Simulation summary

compound & symmetry & case & theory & remark & result \\
\hline
4H-SiC & P6$_{3}$mc & Cd on the Si site, 4H polytype, charge +1, spin 3/2, on the hexagonal site of Si, about C3v symmetry, nucleus: Cd with 4 C at 2.17 to 2.18 Å, part of the defect, 2.17 Å from the atom with the most spin & r2SCAN on HSE06 geometries & - & N↑ − N↓ in the atom's Voronoi cell 0.215 electrons \\
diamond-cubic Ge & - & substitutional In impurity next to a single vacancy, at the measured lattice, charge -2, spin 1/2, about C2h symmetry, nucleus: Ge with 4 Ge at 2.44 to 2.46 Å, 2.46 Å from the atom with the most spin, mean of 4 alike & DD-PBE0 on HSE06 geometries & probably depends on the cell's size; sensitive to the k-mesh & N↑ − N↓ in the atom's Voronoi cell 0.021 electrons \\
wurtzite GaN & - & Ir at an interstitial site, charge +2, spin 1/2, about Cs symmetry, nucleus: Ir with 3 N at 1.74 to 2.18 Å and 4 Ga at 2.33 to 2.73 Å, part of the defect and with the most spin & HSE06 & this charge is never the stable one & N↑ − N↓ in the atom's Voronoi cell 0.518 electrons; atomic s spin population ρ$_{s}$ (PAW sphere) 0.055 electrons; l = 1 component of the spin population in the atom's PAW sphere 0.006 electrons; d contribution to the site's PAW-sphere spin magnetisation 0.474 electrons; f component of the site's PAW-sphere spin magnetisation 0.001 electrons \\
Hf1 O4 Zr1 & Pc & Al on the Hf site next to La on the Hf site, polar orthorhombic phase, Hf and Zr in alternate (001) planes, charge -1, spin 1/2, about C1 symmetry, nucleus: Hf with 7 O at 2.08 to 2.20 Å, 3.55 Å from the atom with the most spin & DD-PBE0 on HSE06 geometries & this charge is never the stable one & N↑ − N↓ in the atom's Voronoi cell -0.002 electrons \\
α-Al2O3 & R-3c & Hf on Al's site next to a vacancy of Al, charge +1, spin 3/2, about C1 symmetry, nucleus: Hf with 6 O at 1.92 to 2.25 Å, part of the defect, 4.34 Å from the atom with the most spin & PBEsol on HSE06 geometries & the ground state is unsure & N↑ − N↓ in the atom's Voronoi cell 0.001 electrons \\
monoclinic HfO2 & P21/c & Sn on Hf's site next to W on Hf's site, charge 0, spin 1, about C1 symmetry, nucleus: Hf with 7 O at 2.04 to 2.25 Å, 3.41 Å from the atom with the most spin & r2SCAN on HSE06 geometries & - & N↑ − N↓ in the atom's Voronoi cell 0.004 electrons \\
A-type La$_{2}$O$_{3}$ & - & Zr on the La site, charge 0, spin 1/2, about Cs symmetry, nucleus: La with 7 O at 2.32 to 2.79 Å, 3.72 Å from the atom with the most spin & DD-PBE0 on HSE06 geometries & this charge is never the stable one & N↑ − N↓ in the atom's Voronoi cell 0.008 electrons \\
Si-I & - & substitutional Pt impurity next to a substitutional Sn impurity, charge +1, spin 1/2, about Cs symmetry, nucleus: Pt with 3 Si at 2.34 to 2.35 Å and 1 Sn at 2.59 Å, part of the defect, 2.35 Å from the atom with the most spin & r2SCAN on HSE06 geometries & - & N↑ − N↓ in the atom's Voronoi cell 0.174 electrons \\
low quartz (SiO$_{2}$) & - & S on the O site next to F at an interstitial site, charge 0, spin 1/2, about C1 symmetry, nucleus: Si with 3 O at 1.60 to 1.61 Å and 1 S at 2.09 Å, 2.09 Å from the atom with the most spin & PBEsol on HSE06 geometries & - & N↑ − N↓ in the atom's Voronoi cell 0.010 electrons \\
alpha-quartz GeO2 & P3121 & F on O's site next to Hf on Ge's site, charge 0, spin 1/2, about C1 symmetry, nucleus: Hf with 3 O at 1.90 to 1.93 Å and 1 F at 1.97 Å, part of the defect, 3.17 Å from the atom with the most spin & HSE06 & this charge is never the stable one & N↑ − N↓ in the atom's Voronoi cell 0.049 electrons; atomic s spin population ρ$_{s}$ (PAW sphere) 0.001 electrons; l = 1 component of the spin population in the atom's PAW sphere 0.003 electrons; d contribution to the site's PAW-sphere spin magnetisation 0.007 electrons \\
tetragonal SrTiO3 & I4/mcm & Cr on Ti's site, charge -1, spin 3/2, about C1 symmetry, nucleus: Ti with 6 O at 1.86 to 2.05 Å, 3.84 Å from the atom with the most spin, mean of 3 alike & DD-PBE0 on HSE06 geometries & some of the distortion may be the host's own; its structure isn't quite that of the measured centre & N↑ − N↓ in the atom's Voronoi cell 0.013 electrons \\
zinc-blende InP & - & Se on the P site next to an In monovacancy, charge -1, spin 1/2, about Cs symmetry, nucleus: P with 4 In at 2.56 to 2.57 Å, 4.05 Å from the atom with the most spin & HSE06 & - & N↑ − N↓ in the atom's Voronoi cell 0.038 electrons; atomic s spin population ρ$_{s}$ (PAW sphere) 0.002 electrons; l = 1 component of the spin population in the atom's PAW sphere 0.022 electrons \\
zinc-blende SiGe & F-43m & P on the Ge site next to P on the Si site, an ordered alloy, charge +1, spin 1/2, about C3v symmetry, nucleus: Ge with 4 Si at 2.40 Å, 5.98 Å from the atom with the most spin, mean of 3 alike & PBEsol on HSE06 geometries & - & N↑ − N↓ in the atom's Voronoi cell 0.013 electrons \\
hafnon (HfSiO$_{4}$) & - & Ni on the Hf site, charge -2, spin 1, about C2v symmetry, nucleus: Si with 4 O at 1.61 to 1.64 Å, 3.45 Å from the atom with the most spin, mean of 2 alike & DD-PBE0 on HSE06 geometries & - & N↑ − N↓ in the atom's Voronoi cell 0.002 electrons \\
rutile TiO$_{2}$ & P4$_{2}$/mnm & Al on the Ti site next to H at an interstitial site, charge -1, spin 1/2, about C1 symmetry, nucleus: Ti with 6 O at 1.97 to 2.04 Å, with the most spin & DD-PBE0 on HSE06 geometries & - & N↑ − N↓ in the atom's Voronoi cell 0.596 electrons \\